{"compound": "rhombohedral Mg2HfTiO6", "space_group": "#146", "method": "PBEsol", "lowest optical phonon frequency at Γ (imaginary shown as negative) [1/cm]": 187.2, "mean clamped-ion dielectric constant": 4.736, "long-wavelength index of refraction (isotropic average)": 2.176, "Δn (ne − no)": -0.052}
{"compound": "Hf4Ga3Si5", "space_group": "Cm", "method": "PET-OMat-S (machine-learned potential)", "V/N [Å^3/atom]": 17.0}
{"compound": "tetragonal Hf2Ir", "space_group": "#139", "method": "r2SCAN", "formation energy from the elements [eV atom⁻¹]": -0.71}
{"compound": "hexagonal Hf2Zr3TiN6", "space_group": "#189", "method": "PBEsol", "formation energy from the elements [eV atom⁻¹]": -1.84}